Computed values

We ran HSE06, with the vacuum from r²SCAN+rVV10 on a (11-20) slab of rhombohedral GaAlSe2 (R3m) and found that its E_vac − E_VBM (HSE06) is 5.15 eV and its depth of the HSE06 conduction band edge below the vacuum level at the most stable surface is 3.41 eV.
We ran HSE06, with the vacuum from r²SCAN+rVV10 on a (10-10) slab of trigonal Li2PbF6 (P-31m) and found that its E_vac − E_VBM (HSE06) is 10.55 eV and its E_vac − EC (HSE06) is 5.13 eV.
We ran HSE06, with the vacuum from r²SCAN+rVV10 on the (100) surface of ZnIn2Te4 (I-4) and found that its E_vac − E_VBM (HSE06) is 5.96 eV and its depth of the HSE06 conduction band edge below the vacuum level at the most stable surface is 4.13 eV.
When a (001) slab of monoclinic Li2PbZn3Cl12 (P2/m) is calculated with HSE06, with the vacuum from r²SCAN+rVV10, the E_vac − E_VBM (HSE06) is 8.54 eV and the E_vac − EC (HSE06) is 6.27 eV.
When a (0001) slab of rhombohedral PbGeO3 (R-3) (against: CdTe) is calculated with HSE06, as a correction to r²SCAN+rVV10, the E_vac − E_VBM (HSE06) is 5.28 eV and the E_vac − EC (HSE06) is 1.32 eV.
When a (10-10) slab of trigonal ZnInIO6 (P321) is calculated with HSE06, with the vacuum from r²SCAN+rVV10, the E_vac − E_VBM (HSE06) is 9.40 eV and the depth of the HSE06 conduction band edge below the vacuum level at the most stable surface is 6.19 eV.
We ran HSE06, with the vacuum from r²SCAN+rVV10 on a (0001) slab of trigonal Be2AsI (P-3m1) and found that its E_vac − E_VBM (HSE06) is 2.71 eV and its depth of the HSE06 conduction band edge below the vacuum level at the most stable surface is 2.00 eV.
When the (10-10) surface of HgInIO6 (P321) is calculated with HSE06, with the vacuum from r²SCAN+rVV10, the E_vac − E_VBM (HSE06) is 8.93 eV and the depth of the HSE06 conduction band edge below the vacuum level at the most stable surface is 7.08 eV.
When a (001) slab of monoclinic TaS2I2 (C2/m) is calculated with HSE06, with the vacuum from r²SCAN+rVV10, the E_vac − E_VBM (HSE06) is 5.62 eV and the depth of the HSE06 conduction band edge below the vacuum level at the most stable surface is 3.46 eV.